DFT (r2SCAN) predicts that CsInO<sub>2</sub> (P6<sub>3</sub>/mmc) (under an applied pressure of 16 GPa) has a directional harmonic mean hole mass ⟨1/m<sub>h</sub>*⟩⁻¹ of 1.221 m₀.
DFT (PBE) gives CaPbSn2O6 (P4/mmm) (remark: doubtful) a directional harmonic mean hole mass ⟨1/m<sub>h</sub>*⟩⁻¹ of 1.753 m₀.
DFT (PBEsol) gives RbLiTa2O6 (Fm-3m) (at 5 GPa) (remark: doubtful) a directional harmonic mean hole mass ⟨1/m<sub>h</sub>*⟩⁻¹ of 1.500 m₀.
mBJ predicts that Li2TeO3 (Cc) (-0.5% biaxial strain in the (100) plane) (remark: doubtful) has a directional harmonic mean hole mass ⟨1/m<sub>h</sub>*⟩⁻¹ of 2.295 m₀.
rev-vdW-DF2 predicts that Sn3SeO6 (P-1) (-1.6% biaxial strain in the (001) plane) (remark: doubtful) has a directional harmonic mean hole mass ⟨1/m<sub>h</sub>*⟩⁻¹ of 1.973 m₀.
GFN1-xTB (tight binding) predicts that Y3Si6N11 (P4bm) (remark: doubtful) has a directional harmonic mean hole mass ⟨1/m<sub>h</sub>*⟩⁻¹ of 4.303 m₀.
DFT (PBE) predicts that Li<sub>2</sub>NbSbO<sub>6</sub> (R3) (at the lattice parameters of Li<sub>2</sub>NbBiO<sub>6</sub>) has a directional harmonic mean hole mass ⟨1/m<sub>h</sub>*⟩⁻¹ of 3.294 m₀.
GLLB-SC gives LiC (Immm) (+2% biaxial strain parallel to (001)) (remark: doubtful) a directional harmonic mean hole mass ⟨1/m<sub>h</sub>*⟩⁻¹ of 2.459 m₀.
DFT (r2SCAN) gives KSrZrNbO6 (P4/nmm) (+0.75% biaxial strain in the (001) plane) (remark: doubtful) a directional harmonic mean hole mass ⟨1/m<sub>h</sub>*⟩⁻¹ of 1.625 m₀.
DFT (r2SCAN) predicts that InAlSb<sub>2</sub> (P3m1) (at the lattice parameters of GaAlSb<sub>2</sub>) has a directional harmonic mean hole mass ⟨1/m<sub>h</sub>*⟩⁻¹ of 0.185 m₀.
DFT (PBEsol) predicts that Ca<sub>6</sub>PAsCl<sub>6</sub> (P4/mmm) has a directional harmonic mean hole mass ⟨1/m<sub>h</sub>*⟩⁻¹ of 0.400 m₀.
DFT (r2SCAN) predicts that Zn<sub>4</sub>HfSnO<sub>8</sub> (P2/m) has a directional harmonic mean hole mass ⟨1/m<sub>h</sub>*⟩⁻¹ of 1.118 m₀.